{"formula": "amorphous gallium zinc oxide with an atomic Ga:Zn ratio of 2:1", "case": "O atom (neighbours Ga at 1.85 Å (which has 4 O), Zn at 1.94 Å (4 O), Zn at 2.09 Å (4 O), Zn at 2.14 Å (2 O); 2.93 Å from the defect) at an O vacancy (charge 0; the missing O was bonded to 1 Ga and 2 Zn; nearest metals Zn at 1.3 Å, Ga at 1.8 Å, Zn at 2.8 Å, Ga at 3.0 Å and Zn at 3.1 Å), 1 eV broadening applied, energy calibrant: measured ZnO peak", "xc": "r2SCAN with half a core hole", "remark": "not checked against measurements; a learned potential made the glass; includes a lasting rearrangement of the glass", "O K-edge XAS peak cross-section (1st of 2 peaks) [Mb]": 1.32, "oxygen K-edge photoabsorption cross section at peak 2 of 2 [Mb]": 0.39}
{"formula": "amorphous indium gallium oxide with an atomic In:Ga ratio of 3:1", "case": "O atom (bonded to 3 In and 1 Ga at 1.86 to 2.40 Å), defect-free, melt-quenched sample 7", "xc": "LAK on r2SCAN geometries", "remark": "such values missed their lab check; a learned potential made the glass", "¹⁷O quadrupolar coupling constant C_Q [MHz]": -2.85}
{"formula": "pristine (101) facet of anatase TiO2", "case": "etch step *OH + *OH → *O + H2O(g) (H2O forming from OH and a neighbouring OH; once the site has reacted with 2 HBr), 1.16 nm² surface cell", "xc": "HSE06-D3(BJ)//r2SCAN+rVV10", "remark": "not checked against measurements; a higher saddle may lie on the way; includes a rearrangement after desorption; the initial surface may have a lower form", "overall energy barrier (largest increase from any state to a subsequent one, including desorption) [eV]": 1.23}
{"formula": "hydroxylated wz-ZnO(0001) (5.6 μ-OH nm⁻²)", "case": "surface O atom (bonded to H and Zn, and to B of the adsorbate; donating an H bond to O; 0.6 Å above the adsorbate-free surface's top heavy atom) beside reacted B2H6 (rearranged), coverage = 0.92/nm2", "xc": "r2SCAN ΔSCF on r2SCAN+rVV10 geometries", "remark": "its lab check passed, but had no case like this; the slab has an unscreened polarization field; other products may be lower", "final-state contribution to the O 1s core-level shift relative to the substrate peak [eV]": 1.29}
{"formula": "diffusion of the pair of substitutional Si and a vacancy on Al sites along the coincidence interface of Al-terminated θ-CuAl2(001) with O-terminated α-quartz SiO2(0001)", "case": "3:5 coincidence cell, rotation angle 15°, SiO2 strained by 3.5% and -0.4%", "xc": "r2SCAN", "remark": "this method missed its lab check; an idealized interface", "energy of the defect at the boundary minus that of the same defect in bulk CuAl2 [eV]": -1.82}
{"formula": "pristine C54 TiSi2(001)", "case": "N atom (bonded to 2 C and Zr) of intact adsorbed Zr(NMe2)4, coverage = 0.64/nm2", "xc": "r2SCAN ΔSCF on r2SCAN+rVV10 geometries", "remark": "not checked against measurements; the thin slab distorts; the surface is metastable, as it has a lower form; a bond of the surface opens; the hole is probably overscreened in this small cell; a charge-transfer final state, so the main line may lie higher", "N 1s BE shift (adsorbate-free surface WF added, ref. N bonded to 2 C and Zr in TDMAZ gas) [eV]": -0.84, "final-state (screening) part of the N 1s shift (relative to N bonded to 2 C and Zr in gaseous Zr(NMe2)4, after adding the adsorbate-free surface's work function) [eV]": -1.75}
{"formula": "AlN", "case": "Hf at the Al position (Hf(Al)), charge -1, spin 1, about Cs symmetry, nucleus: Al with 4 N at 1.87 to 1.90 Å, 3.07 Å from the atom with the most spin", "xc": "HSE06", "remark": "the ground state is unsure; the isotropic part lacks core polarization", "isotropic ²⁷Al HFCC [MHz]": 15.2, "²⁷Al anisotropic hyperfine constant b (A∥ = a + 2b) [MHz]": -0.24}
{"formula": "bilayer with SnS2 below and ZrSSe above, AbC CaB stacking, ZrSSe layered Se-Zr-S from the bottom", "case": "stacking listed bottom to top, anions in uppercase, layers strained to a common in-plane lattice constant", "xc": "HSE06-D3(BJ) on r2SCAN+rVV10 geometries", "remark": "not checked against measurements", "Δφ (electrostatic potential in vacuum, above minus below) [mV]": -42.2}
{"formula": "gas-phase adduct of Mo(CH2CHCHCH2)2 with SiH2Cl2 preceding oxidative addition to form MoH(CH2CHCHCH2)2(SiHCl2)", "case": "spin triplet", "xc": "ωB97X-D3(BJ)", "entropy change from the isolated reactants at 298 K and 1 bar [J/(mol K)]": -160.3, "Mo–Cl bond length (additional bond between the reactants) [Å]": 2.63, "Mo-Cl MBO (additional reactant–reactant bond)": 0.31, "Hirshfeld group charge Q of the atoms originating from the first reactant [e]": -0.14, "summed atomic spin populations Σρ_spin of the reactant 1 fragment": 1.94}
{"formula": "monoclinic HfO2", "case": "La–W defect pair (La(Hf)–W(Hf)), charge +2, spin 1/2, about C1 symmetry, nucleus: La with 7 O at 2.30 to 2.42 Å, part of the defect, 4.38 Å from the atom with the most spin", "xc": "r2SCAN on HSE06 geometries", "∫(ρ↑ − ρ↓) dV over the atom's Voronoi cell [electrons]": 0.023}
{"formula": "amorphous indium zinc oxide with an atomic In:Zn ratio of 1:5", "case": "O atom (bonded to 2 In and 2 Zn; to 2 In and 1 Zn without the defect; 3.79 Å from the defect) at an O vacancy with one H 4.0 Å away (charge -1; as H on metal; the missing O was bonded to 4 Zn; the metals nearest to the vacant site are In at 1.9 Å, Zn at 2.0 Å, Zn at 2.0 Å, Zn at 2.0 Å and In at 3.2 Å)", "xc": "LAK on r2SCAN geometries", "remark": "such values missed their lab check; a learned potential made the glass; it may ionize in a larger cell; metals trap two of the electrons, and in HSE06 such forms are almost never as stable as charge +1; the sign means little, as η is near 1", "¹⁷O quadrupolar coupling constant C_Q [MHz]": 2.35}
{"formula": "gaseous CoCl2(thf)⁻", "case": "triplet, in loosely held pieces, anion of: dichloro(tetrahydrofuran)cobalt", "xc": "ωB97X-D3(BJ)", "Co-Cl distance (min.) [Å]": 2.176, "Co–O interatomic distance [Å]": 4.788}
{"formula": "MoSi2", "sg": "I4/mmm", "case": "interstitial Cl, another low site, Cl takes a site of Si and pushes that atom out, Cl next to 5 Mo and 5 Si, host Si displaced off the lattice sites, 0.22 Å from the nearest ideal Si site", "xc": "RPBE on rescaled r2SCAN geometries", "remark": "not checked against measurements", "E − E_ref (no ZPE, ref. = most stable site in r2SCAN, with Cl adjacent to 2 Mo + 6 Si) [eV]": 0.25}
{"formula": "amorphous In-Ga-Zn oxide (In:Ga:Zn = 1:1:4)", "case": "O atom (bonded to 1 Ga and 2 Zn at 1.82 to 1.98 Å), defect-free, quenched sample 6", "xc": "r2SCAN with semicore states", "remark": "such values missed their lab check; a learned potential made the glass", "¹⁷O quadrupolar coupling constant C_Q [MHz]": 4.73}
{"formula": "otherwise unpassivated GaP(110) surface", "case": "reaction C2H5* → H* + C2H4(g) (β-hydride elimination; the group's β H atom goes to a surface P atom that is bonded to its site) at two bonded surface atoms (Ga-C2H5 and bare P), 1.25 nm² surface cell", "xc": "transition-state theory on r2SCAN+rVV10", "remark": "not checked against measurements", "log k (base 10, s⁻¹), 400 °C": 5.2, "log k (base 10, s⁻¹), 550 °C": 6.6, "log k (base 10, s⁻¹), 700 °C": 7.5}
{"formula": "monoclinic-phase ZrO2 (-111), bare prior to replacing O with 2 F (0.8 per square nanometre)", "case": "recoil ejection of ZrF from the surface, 21.11 eV recoil along the outward surface normal applied to ZrF as a unit, bridging ligands included, 5 Zr-O, 1 Zr-F and 1 F-Zr surface bonds, Zr 1.15 Å beneath the topmost atom, 1.33 nm² supercell, T = 0 K, single MD trajectory, fragment taken as the kicked atoms with any ligands carried along, less any that detached", "xc": "r2SCAN molecular dynamics", "remark": "may be off, as the trajectory didn't conserve energy well", "rise of the leaving fragment at t = 105.12 fs [Å]": 3.50, "rise of the leaving fragment at t = 148.75 fs [Å]": 4.02, "rise of the leaving fragment at t = 211.45 fs [Å]": 4.51, "rise of the leaving fragment at t = 289.43 fs [Å]": 5.01}